Relaxed structures from a DFT study of these cases:
- an As vacancy with added H near the interface of Al2O3 on Ga-terminated GaAs(001)
- an As vacancy near the interface of Al2O3 on Ga-terminated GaAs(001)

They can include metastable forms and reference structures, such as a clean host or a free molecule. Learned potentials proposed many of the starting structures, and made any amorphous part.

A periodic cell (Al56As47Ga56H3O95, charge +3, net moment 1 μB), relaxed in r2SCAN:
257
Lattice="11.3358 0 0 0 11.3358 0 -0.0466 0.1965 31.2178" pbc="T T T"
Ga 8.677 8.71 0.183
Ga 8.172 2.749 0.283
O 1.777 4.131 0.262
Ga 2.586 8.833 0.251
Ga 0.144 11.271 0.328
Ga 5.796 5.525 0.355
Ga 5.28 0.487 0.499
Ga 2.889 2.926 0.983
As 9.824 4.307 1.416
As 1.271 7.169 1.498
As 7.071 7.291 1.513
As 4.111 10.078 1.728
As 9.906 10.083 1.76
As 1.354 1.363 1.925
As 6.971 1.477 1.904
As 4.379 4.462 1.989
Ga 8.47 5.77 2.936
Ga 11.24 2.993 3.013
Ga 5.626 8.637 3.029
Ga 2.706 5.871 3.062
Ga 11.314 8.564 3.068
Ga 8.47 0.073 3.219
Ga 2.801 0.047 3.313
Ga 5.72 2.996 3.356
As 9.866 1.596 4.541
As 1.343 4.381 4.481
As 9.863 7.163 4.467
As 4.18 7.258 4.496
As 4.218 1.544 4.638
As 7.15 4.469 4.6
As 1.336 9.964 4.605
As 7.02 9.996 4.562
Ga 11.282 0.141 5.949
Ga 5.612 5.843 5.936
Ga 11.282 5.793 5.927
Ga 8.473 8.58 5.939
Ga 5.652 0.125 6.007
Ga 2.757 2.987 5.967
Ga 8.497 3 6.006
Ga 2.803 8.624 6.001
As 1.365 1.546 7.396
As 7.061 1.579 7.401
As 4.205 4.402 7.367
As 9.903 4.404 7.415
As 1.362 7.204 7.379
As 7.037 7.223 7.396
As 9.879 10.041 7.364
As 4.213 10.059 7.403
Ga 2.811 0.147 8.82
Ga 8.488 0.146 8.781
Ga 5.622 2.994 8.813
Ga 11.291 2.969 8.817
Ga 2.783 5.806 8.79
Ga 8.463 5.813 8.817
Ga 5.635 8.661 8.807
Ga 11.312 8.651 8.812
As 9.881 1.546 10.235
As 1.371 4.402 10.208
As 4.194 7.245 10.206
As 9.88 7.241 10.242
As 7.053 10.096 10.199
As 4.219 1.563 10.258
As 7.037 4.418 10.255
As 1.427 10.05 10.264
Ga 0.003 0.157 11.64
Ga 2.771 3.004 11.623
Ga 8.436 2.951 11.647
Ga 11.315 5.818 11.645
Ga 5.578 5.854 11.636
Ga 8.471 8.721 11.615
Ga 5.72 0.19 11.664
Ga 2.819 8.598 11.707
As 4.18 4.429 13.041
As 9.864 4.402 13.006
As 9.915 10.07 13.022
As 1.401 1.599 13.065
As 7.043 7.283 13.05
As 4.304 10.065 13.111
As 7.046 1.591 13.15
As 1.41 7.183 13.159
Ga 8.369 5.708 14.437
Ga 8.531 0.119 14.484
Ga 2.917 0.268 14.475
Ga 5.567 3.082 14.508
Ga 11.294 3.06 14.46
Ga 11.204 8.58 14.455
Ga 2.72 5.63 14.57
As 5.824 8.78 14.641
As 1.374 10.135 15.633
As 9.834 1.691 15.832
As 6.719 4.71 15.871
H 3.695 6.54 15.939
As 9.825 7.066 15.856
As 4.104 1.736 16
As 1.336 4.337 16.07
Ga 7.26 10.213 16.091
Ga 4.772 7.647 16.619
Ga 8.095 3.073 16.895
Ga 0.089 0.323 17.014
Ga 5.811 0.45 17.18
Ga 8.39 8.414 17.315
Ga 0.103 6.015 17.383
Ga 2.414 2.702 17.646
Ga 2.111 9.072 17.624
O 6.942 1.851 17.874
H 6.385 6.321 17.867
O 0.776 7.765 17.942
O 3.904 8.663 17.914
O 6.061 7.229 18.031
O 1.254 1.252 18.22
O 11.126 10.42 18.423
O 8.671 3.744 18.495
O 4.746 11.248 18.65
O 9.369 8.009 18.917
Al 10.997 8.734 18.912
O 2.961 3.855 18.988
O 11.237 5.084 18.964
O 2.237 10.048 19.262
Al 7.553 2.388 19.481
Al 4.01 9.772 19.505
Al 1.027 11.353 19.61
Al 10.027 3.83 19.682
Al 5.804 7.529 19.929
Al 5.228 0.731 20.102
O 6.37 3.692 20.09
O 9.169 2.226 20.229
Al 4.39 3.942 20.185
Al 1.341 4.732 20.18
O 6.936 0.717 20.281
O 0.366 3.132 20.34
O 4.903 5.865 20.256
O 1.827 6.58 20.295
O 6.226 9.297 20.313
O 7.368 6.767 20.351
Al 8.855 7.649 20.637
O 11.304 8.594 20.646
O 4.35 2.134 20.741
O 4.147 8.246 20.674
Al 7.272 5.057 20.839
O 10.872 11.251 20.794
O 9.06 4.796 20.916
O 1.828 0.866 21.034
Al 3.421 6.549 21.005
O 4.268 10.869 21.094
O 8.743 9.31 21.206
Al 7.377 10.489 21.191
O 2.996 4.595 21.293
Al 9.735 1.12 21.373
Al 0.514 7.027 21.453
Al 0.897 2.213 21.714
O 0.311 5.227 21.704
Al 10.4 9.787 21.668
Al 3.382 1.058 21.807
O 9.882 7.051 22.041
Al 5.001 9.308 22.125
O 8.558 0.235 22.226
Al 9.989 5.187 22.448
O 6.759 5.164 22.533
O 10.753 1.85 22.629
O 3.536 6.642 22.821
O 6.441 10.315 22.784
O 2.143 2.7 22.878
O 6.019 7.86 22.899
O 1.002 7.636 23.045
Al 2.902 4.398 23.06
O 6.655 2.081 23.263
Al 5.352 6.175 23.28
O 4.01 0.747 23.407
O 9.005 3.81 23.363
O 3.636 9.368 23.389
O 10.752 9.676 23.375
Al 7.22 3.759 23.545
O 4.574 4.407 23.563
Al 7.652 0.332 23.767
Al 2.591 7.901 23.813
Al 10.623 7.561 23.893
Al 9.837 2.419 24.048
Al 7.103 8.841 24.033
O 10.625 5.77 24.062
O 1.504 0.635 24.303
Al 5.316 1.557 24.268
Al 3.079 10.837 24.42
O 8.225 10.147 24.526
Al 0.397 10.618 24.525
O 2.007 4.413 24.602
Al 1.525 2.531 24.673
O 8.784 7.776 24.67
O 8.752 1.35 24.859
O 11.148 3.044 25.003
O 5.272 6.289 25.024
O 1.8 9.602 24.992
O 6.415 0.47 25.211
O 6.757 4.174 25.174
O 4.587 2.62 25.436
Al 4.957 4.439 25.359
Al 10.851 4.766 25.455
O 2.323 7.139 25.482
Al 9.457 9.366 25.508
O 11.02 8.147 25.602
O 6.064 8.934 25.558
O 10.604 10.749 25.851
O 3.986 11.351 25.896
Al 2.235 5.429 26.07
Al 5.822 7.315 26.312
Al 1.335 8.415 26.266
Al 7.786 1.131 26.449
O 2.012 2.267 26.413
O 9.361 5.106 26.357
Al 5.647 10.494 26.375
Al 8.932 7.072 26.525
Al 3.69 1.686 26.592
O 3.773 4.84 26.641
Al 7.564 4.547 26.729
O 0.61 5.216 26.777
O 7.301 6.481 26.788
O 7.919 2.767 27.051
O 8.844 8.888 27.095
O 4.608 7.215 27.577
Al 10.533 11.069 27.584
O 6.682 11.462 27.614
O 9.07 0.671 27.826
Al 0.853 2.281 27.822
O 6.052 4.505 27.844
O 2.088 8.998 27.77
O 4.823 9.816 27.844
O 10.667 3.149 28.022
O 9.905 6.897 28.023
O 0.693 0.535 28.053
Al 10.373 5.159 28.147
O 4.355 1.646 28.198
Al 4.514 5.524 28.27
Al 3.746 8.511 28.406
Al 9.004 2.645 28.454
O 11.002 9.671 28.523
O 8.625 4.496 28.79
Al 9.64 8.534 28.782
Al 4.828 11.284 28.786
Al 1.423 10.338 28.938
O 1.87 2.837 29.148
O 2.995 5.411 29.061
Al 7.692 11.444 29.236
Al 6.949 4.853 29.33
O 3.027 11.283 29.31
Al 3.154 1.715 29.536
O 0.088 5.343 29.614
O 8.424 9.831 29.727
Al 1.714 4.589 29.797
O 5.668 6.027 29.757
O 8.277 1.841 29.903
O 3.528 8.488 30.089
O 6.009 11.441 30.096
H 10.782 0.978 30.419
O 9.787 7.726 30.498
O 1.174 10.144 30.727
O 6.914 4.244 30.975
O 3.962 1.988 31.057
Ga 10.862 6.268 31.164

A periodic cell (Al56As47Ga56H3O95, charge +3, net moment 1 μB), relaxed in r2SCAN:
257
Lattice="11.3358 0 0 0 11.3358 0 -0.0466 0.1965 31.2178" pbc="T T T"
Ga 8.671 8.708 0.186
Ga 8.17 2.741 0.277
O 1.773 4.123 0.264
Ga 2.572 8.829 0.26
Ga 0.136 11.269 0.334
Ga 5.795 5.511 0.354
Ga 5.277 0.481 0.503
Ga 2.885 2.923 0.993
As 9.819 4.299 1.416
As 1.266 7.16 1.502
As 7.067 7.282 1.508
As 4.108 10.072 1.729
As 9.903 10.077 1.763
As 1.353 1.356 1.929
As 6.973 1.47 1.901
As 4.38 4.456 1.993
Ga 8.47 5.765 2.938
Ga 11.241 2.989 3.016
Ga 5.626 8.632 3.028
Ga 2.71 5.868 3.068
Ga 11.314 8.559 3.073
Ga 8.472 0.07 3.223
Ga 2.804 0.042 3.317
Ga 5.725 2.991 3.358
As 9.871 1.591 4.544
As 1.348 4.375 4.483
As 9.866 7.156 4.469
As 4.187 7.253 4.5
As 4.225 1.537 4.639
As 7.156 4.463 4.602
As 1.342 9.957 4.609
As 7.024 9.989 4.562
Ga 5.623 5.84 5.938
Ga 11.292 5.789 5.928
Ga 8.479 8.576 5.94
Ga 5.661 0.121 6.009
Ga 11.293 0.137 5.95
Ga 2.768 2.984 5.967
Ga 8.508 2.998 6.009
Ga 2.813 8.62 6.005
As 1.38 1.541 7.397
As 7.074 1.575 7.402
As 4.217 4.399 7.368
As 9.917 4.401 7.42
As 1.375 7.197 7.382
As 7.05 7.218 7.401
As 9.892 10.034 7.363
As 4.228 10.055 7.408
Ga 2.829 0.146 8.823
Ga 8.505 0.143 8.778
Ga 5.639 2.994 8.812
Ga 11.31 2.966 8.819
Ga 2.8 5.803 8.793
Ga 8.483 5.815 8.823
Ga -0.008 8.647 8.812
Ga 5.649 8.656 8.814
As 9.905 1.537 10.232
As 1.394 4.393 10.214
As 4.202 7.247 10.215
As 7.081 10.086 10.198
As 4.243 1.562 10.259
As 7.053 4.422 10.256
As 9.907 7.24 10.253
As 1.447 10.043 10.263
Ga 0.028 0.148 11.64
Ga 2.798 3 11.632
Ga 8.462 2.951 11.631
Ga 5.599 5.865 11.639
Ga 8.505 8.726 11.627
Ga 5.742 0.178 11.654
Ga 0.016 5.818 11.655
Ga 2.824 8.596 11.725
As 4.2 4.441 13.045
As 9.892 4.394 12.992
As 9.958 10.068 13.043
As 1.436 1.578 13.07
As 7.084 1.576 13.129
As 7.064 7.298 13.051
As 4.333 10.059 13.109
As 1.427 7.18 13.198
Ga -0.009 3.049 14.434
Ga 8.392 5.7 14.412
Ga 8.566 0.131 14.49
Ga 2.947 0.239 14.486
Ga 5.643 3.103 14.458
Ga 11.201 8.561 14.516
Ga 2.806 5.678 14.622
As 5.861 8.799 14.649
As 1.466 10.061 15.69
As 9.901 1.69 15.843
As 6.731 4.729 15.849
As 9.744 7.078 15.896
As 4.127 1.776 15.972
As 1.336 4.366 16.039
H 3.809 6.558 15.956
Ga 7.401 10.143 16.102
Ga 4.97 7.608 16.712
Ga 8.177 3.15 16.85
Ga 0.166 0.289 17.005
Ga 6.001 0.554 16.996
Ga 0.061 6.017 17.361
Ga 8.062 8.194 17.438
Ga 2.376 2.764 17.624
Ga 2.182 8.973 17.718
O 6.999 1.917 17.814
O 6.355 7.391 17.973
O 0.755 7.752 17.957
O 3.982 8.544 18.059
H 3.808 0.341 18.224
O 1.345 1.216 18.224
O 11.179 10.406 18.433
O 8.693 3.779 18.487
O 4.65 11.367 18.602
O 9.301 7.969 18.921
Al 10.915 8.719 18.863
O 2.907 3.895 18.995
O 11.245 5.096 18.954
O 2.336 10.05 19.293
Al 7.561 2.45 19.432
Al 4.11 9.685 19.645
Al 1.048 11.309 19.623
Al 10.03 3.868 19.686
Al 5.838 7.525 19.739
O 6.353 3.721 20.066
Al 4.376 4.005 20.142
O 4.858 5.915 20.116
O 6.114 9.38 20.08
O 6.9 0.735 20.191
Al 5.199 0.806 20.151
O 9.143 2.27 20.241
Al 1.351 4.756 20.156
O 0.36 3.151 20.338
O 1.851 6.612 20.302
O 7.316 6.817 20.435
O 11.241 8.589 20.613
O 4.305 2.19 20.741
Al 8.844 7.634 20.65
Al 7.248 5.09 20.83
O 4.164 8.259 20.84
O 10.846 11.252 20.777
O 9.044 4.856 20.899
O 1.807 0.856 21.045
Al 3.444 6.565 21.023
Al 7.309 10.489 21.113
O 4.27 10.928 21.099
O 8.676 9.313 21.159
Al 9.707 1.126 21.348
O 3.029 4.633 21.304
Al 0.522 7.056 21.429
Al 10.335 9.793 21.641
Al 0.873 2.211 21.7
O 0.292 5.262 21.67
Al 3.342 1.115 21.843
O 9.856 7.081 22.078
O 8.512 0.232 22.17
Al 4.973 9.258 22.258
Al 9.979 5.208 22.44
O 6.715 5.153 22.521
O 10.73 1.846 22.613
O 6.407 10.313 22.714
O 2.149 2.693 22.849
O 3.54 6.62 22.859
O 1.001 7.65 23.031
O 6.019 7.852 22.976
Al 2.916 4.404 23.066
O 6.624 2.075 23.249
O 8.985 3.815 23.335
Al 5.348 6.159 23.329
O 10.725 9.674 23.347
O 3.983 0.752 23.43
Al 7.196 3.752 23.533
O 3.616 9.362 23.464
O 4.572 4.39 23.61
Al 7.624 0.303 23.726
Al 2.574 7.881 23.833
Al 10.614 7.564 23.87
Al 9.811 2.42 24.027
O 10.625 5.771 24.053
Al 7.141 8.764 24.092
O 1.473 0.641 24.294
Al 5.305 1.549 24.281
O 8.219 10.125 24.488
Al 0.361 10.621 24.505
Al 3.043 10.848 24.454
O 1.986 4.404 24.59
Al 1.506 2.529 24.666
O 8.743 7.757 24.684
O 8.728 1.333 24.82
O 11.125 3.04 24.984
O 1.756 9.618 25.013
O 5.271 6.275 25.069
O 6.402 0.436 25.187
O 6.769 4.178 25.169
Al 4.969 4.423 25.405
Al 10.839 4.761 25.444
O 4.613 2.606 25.474
O 2.289 7.136 25.491
Al 9.441 9.36 25.51
O 10.989 8.145 25.585
O 6.077 8.919 25.592
O 10.574 10.749 25.838
O 3.968 11.35 25.915
Al 2.214 5.418 26.069
O 9.353 5.11 26.344
Al 1.301 8.419 26.274
Al 7.778 1.114 26.424
O 2.001 2.265 26.404
Al 5.82 7.307 26.353
Al 5.636 10.486 26.385
Al 8.924 7.062 26.534
Al 3.679 1.686 26.609
O 3.743 4.825 26.647
Al 7.569 4.537 26.735
O 0.593 5.202 26.771
O 7.298 6.473 26.824
O 7.911 2.751 27.026
O 8.832 8.881 27.094
O 4.586 7.206 27.591
Al 10.523 11.066 27.574
O 6.682 11.452 27.597
O 9.064 0.669 27.81
Al 0.841 2.277 27.818
O 6.021 4.49 27.818
O 2.069 8.99 27.775
O 4.806 9.809 27.852
O 0.684 0.529 28.043
O 10.652 3.142 28.012
O 9.908 6.894 28.021
Al 10.364 5.15 28.14
O 4.337 1.635 28.216
Al 4.48 5.512 28.274
Al 8.99 2.626 28.434
Al 3.725 8.503 28.414
O 10.991 9.665 28.509
O 8.591 4.486 28.746
Al 9.629 8.53 28.785
Al 4.792 11.269 28.804
Al 1.404 10.33 28.944
O 1.853 2.83 29.146
O 2.955 5.417 29.053
Al 7.674 11.436 29.227
Al 6.918 4.831 29.311
O 3.001 11.277 29.323
Al 3.133 1.71 29.551
O 0.063 5.324 29.618
O 8.416 9.827 29.722
Al 1.692 4.58 29.802
O 5.634 5.993 29.752
O 8.263 1.833 29.889
O 3.517 8.491 30.095
O 5.996 11.432 30.09
H 10.781 0.976 30.419
O 9.78 7.723 30.496
O 1.153 10.13 30.728
O 6.914 4.235 30.96
O 3.955 1.982 31.063
Ga 10.85 6.263 31.169

A periodic cell (Al56As47Ga56H3O95, charge +3, net moment 1 μB), relaxed in r2SCAN:
257
Lattice="11.3358 0 0 0 11.3358 0 -0.0466 0.1965 31.2178" pbc="T T T"
Ga 8.681 8.717 0.182
Ga 2.593 8.843 0.246
Ga 8.177 2.757 0.286
O 1.763 4.124 0.278
Ga 0.149 11.277 0.328
Ga 5.804 5.535 0.358
Ga 5.283 0.493 0.491
Ga 2.892 2.922 0.978
As 9.832 4.311 1.415
As 1.279 7.176 1.499
As 7.079 7.296 1.521
As 4.118 10.081 1.726
As 9.912 10.085 1.762
As 1.361 1.361 1.928
As 6.974 1.478 1.902
As 4.381 4.462 1.983
Ga 8.475 5.766 2.938
Ga 11.244 2.992 3.01
Ga 5.629 8.636 3.03
Ga 2.709 5.868 3.059
Ga 11.315 8.562 3.069
Ga 8.47 0.071 3.218
Ga 2.803 0.039 3.314
Ga 5.719 2.992 3.353
As 9.866 1.593 4.538
As 1.342 4.379 4.48
As 9.862 7.159 4.469
As 4.179 7.254 4.495
As 4.215 1.539 4.636
As 7.148 4.463 4.599
As 1.335 9.959 4.607
As 7.019 9.993 4.562
Ga 5.608 5.834 5.936
Ga 11.279 5.783 5.929
Ga 8.466 8.57 5.942
Ga 5.644 0.114 6.007
Ga 11.276 0.133 5.95
Ga 2.752 2.978 5.967
Ga 8.494 2.99 6.006
Ga 2.799 8.611 6.002
As 1.357 1.538 7.396
As 7.052 1.568 7.395
As 4.195 4.396 7.365
As 9.897 4.394 7.418
As 1.354 7.194 7.379
As 7.028 7.213 7.399
As 4.205 10.048 7.404
As 9.87 10.031 7.363
Ga 2.799 0.132 8.819
Ga 8.466 0.125 8.777
Ga 5.614 2.982 8.807
Ga 11.284 2.955 8.823
Ga 2.769 5.791 8.794
Ga 8.457 5.803 8.822
Ga 5.612 8.636 8.815
Ga 11.301 8.636 8.811
As 9.86 1.527 10.223
As 4.21 1.552 10.248
As 1.361 4.389 10.22
As 7.019 4.412 10.25
As 4.164 7.228 10.221
As 9.875 7.229 10.248
As 7.037 10.066 10.198
As 1.415 10.032 10.261
Ga 5.684 0.15 11.649
Ga 11.306 0.123 11.621
Ga 8.42 2.937 11.628
Ga 2.778 2.994 11.624
Ga 5.553 5.832 11.642
Ga 8.456 8.694 11.622
Ga 11.311 5.811 11.663
Ga 2.773 8.569 11.731
As 1.375 1.577 13.019
As 9.834 4.39 12.997
As 9.897 10.046 13.027
As 7.028 1.556 13.109
As 4.175 4.41 13.07
As 7.003 7.269 13.055
As 4.279 10.028 13.114
As 1.377 7.16 13.217
Ga 2.83 0.207 14.431
Ga -0.004 3.08 14.409
Ga 8.326 5.694 14.427
Ga 8.489 0.102 14.453
Ga 5.577 3.009 14.483
Ga 11.101 8.516 14.516
Ga 2.782 5.665 14.64
As 5.829 8.785 14.659
As 1.313 10.083 15.646
As 9.884 1.663 15.762
As 3.988 1.72 15.941
As 6.671 4.647 15.908
H 3.821 6.505 15.896
As 9.646 7.046 15.944
As 1.311 4.36 16.059
Ga 7.359 10.174 16.108
Ga 8.434 3.323 16.718
Ga 4.906 7.621 16.729
Ga 5.542 0.173 16.944
Ga 0.082 0.299 17.03
Ga 0.008 5.989 17.385
Ga 8.004 8.249 17.489
Ga 2.338 2.719 17.65
Ga 2.032 8.974 17.628
H 5.881 2.613 17.803
O 0.633 7.748 17.936
O 3.788 8.495 17.932
O 6.268 7.505 18.037
O 1.232 1.242 18.231
O 6.284 1.846 18.238
O 11.06 10.445 18.445
O 8.682 3.531 18.483
O 4.694 11.02 18.52
O 11.217 5.002 18.944
Al 10.859 8.752 18.887
O 2.92 3.865 18.978
O 9.237 8.041 18.963
O 2.171 10 19.252
Al 3.922 9.69 19.49
Al 7.547 2.376 19.577
Al 1.017 11.342 19.626
Al 10.051 3.773 19.737
Al 5.317 0.737 19.777
Al 5.866 7.524 19.848
O 6.416 3.709 20.149
O 7.001 0.644 20.22
Al 4.398 3.948 20.16
Al 1.361 4.705 20.172
O 4.901 5.854 20.154
O 9.161 2.235 20.332
O 1.843 6.562 20.261
O 0.384 3.093 20.381
O 7.372 6.758 20.419
O 6.315 9.239 20.444
O 4.396 2.086 20.545
O 4.179 8.228 20.629
O 11.278 8.577 20.607
Al 8.822 7.681 20.707
O 10.907 11.257 20.834
O 9.079 4.79 20.908
Al 7.295 5.07 20.888
O 4.359 10.846 20.948
O 1.889 0.848 21.037
Al 3.451 6.54 20.957
Al 7.406 10.499 21.239
O 3.031 4.584 21.285
O 8.786 9.337 21.286
Al 9.766 1.113 21.437
Al 0.532 7.028 21.417
Al 3.533 0.955 21.636
O 0.318 5.238 21.674
Al 10.453 9.771 21.683
Al 0.949 2.174 21.758
O 9.884 7.053 22.065
Al 5.087 9.289 22.06
O 8.555 0.27 22.263
Al 10.011 5.196 22.451
O 6.777 5.178 22.572
O 10.791 1.832 22.68
O 3.556 6.655 22.783
O 6.456 10.337 22.826
O 2.096 2.789 22.92
O 6.045 7.867 22.936
O 1.02 7.652 23.007
Al 2.901 4.435 23.065
O 4.032 0.779 23.305
O 6.665 2.105 23.264
Al 5.365 6.194 23.297
O 3.661 9.396 23.302
O 9.027 3.821 23.37
O 10.784 9.697 23.389
Al 7.24 3.769 23.57
O 4.577 4.436 23.567
Al 7.66 0.353 23.796
Al 2.616 7.936 23.768
Al 10.648 7.567 23.891
Al 7.112 8.873 24.047
Al 9.86 2.437 24.075
O 10.661 5.777 24.062
Al 5.307 1.572 24.237
O 1.536 0.666 24.296
Al 3.105 10.869 24.336
Al 0.431 10.651 24.524
O 2.022 4.469 24.627
O 8.242 10.171 24.56
Al 1.538 2.577 24.678
O 8.818 7.793 24.683
O 8.761 1.379 24.883
O 1.843 9.62 24.941
O 11.161 3.071 25.035
O 5.271 6.302 25.041
O 6.419 0.507 25.217
O 6.756 4.182 25.194
O 4.568 2.635 25.404
Al 4.951 4.454 25.36
Al 10.881 4.794 25.47
O 2.363 7.172 25.456
Al 9.494 9.382 25.507
O 11.061 8.168 25.593
O 6.075 8.952 25.569
O 4.002 11.374 25.828
O 10.642 10.768 25.857
Al 2.26 5.474 26.079
Al 1.377 8.449 26.231
Al 5.831 7.333 26.318
O 2.019 2.285 26.416
O 9.379 5.127 26.365
Al 5.65 10.52 26.356
Al 7.791 1.158 26.461
Al 8.946 7.093 26.528
Al 3.69 1.69 26.565
Al 7.573 4.569 26.735
O 3.787 4.86 26.666
O 0.633 5.257 26.796
O 7.314 6.502 26.79
O 7.932 2.792 27.073
O 8.878 8.911 27.099
O 4.62 7.235 27.589
Al 10.545 11.086 27.589
O 6.684 11.481 27.619
O 9.077 0.682 27.834
Al 0.865 2.302 27.823
O 2.099 9.029 27.751
O 4.817 9.847 27.821
O 6.076 4.528 27.867
O 10.683 3.172 28.032
O 9.916 6.916 28.031
O 0.703 0.557 28.064
O 4.361 1.656 28.171
Al 10.396 5.182 28.153
Al 4.539 5.542 28.287
Al 3.753 8.54 28.394
Al 9.022 2.672 28.468
O 11.016 9.697 28.543
O 8.655 4.519 28.817
Al 9.66 8.552 28.783
Al 4.852 11.308 28.77
Al 1.437 10.359 28.937
O 3.049 5.404 29.124
O 1.883 2.853 29.151
Al 7.708 11.458 29.233
Al 6.979 4.883 29.344
O 3.045 11.299 29.308
Al 3.17 1.731 29.52
O 0.115 5.367 29.62
O 8.431 9.842 29.732
Al 1.734 4.598 29.813
O 5.709 6.068 29.769
O 8.292 1.855 29.912
O 3.525 8.505 30.076
O 6.021 11.455 30.093
H 10.782 0.991 30.43
O 9.799 7.738 30.505
O 1.189 10.162 30.729
O 3.971 1.998 31.049
O 6.92 4.254 30.984
Ga 10.873 6.281 31.164
